Simulation summary

Compound & Space group & Method & Result \\
\hline
C5H7BrO2 & P212121 & r2SCAN+rVV10 shifted to the HSE06 gap & refractive index at long wavelengths 1.67; electronic permittivity 2.79; refractive index at 589 nm 1.69; birefringence at long wavelengths 0.068; birefringence at 589 nm 0.074; Abbe number 49 \\
Cs2AgAsBr6 & Fm-3m & r2SCAN+rVV10 shifted to the HSE06 gap & refractive index at long wavelengths 2.40; electronic permittivity 5.77; refractive index at 589 nm 2.80; onset of direct absorption at 1 per μm 2.63 eV; calculated onset above band gap 1.24 eV; onset of direct absorption at 10 per μm 2.63 eV \\
Ni2SbO3 & P-1 & r2SCAN+U shifted to the HSE06 gap & refractive index at long wavelengths 2.59; electronic permittivity 6.72; refractive index at 589 nm 3.07; birefringence at long wavelengths 0.440; birefringence at 589 nm 0.676; onset of direct absorption at 1 per μm 1.65 eV \\
RbLaSeS & R3m & r2SCAN+rVV10 shifted to the HSE06 gap & refractive index at long wavelengths 2.17; electronic permittivity 4.73; refractive index at 589 nm 2.29; birefringence at long wavelengths 0.109; birefringence at 589 nm 0.140; Abbe number 13 \\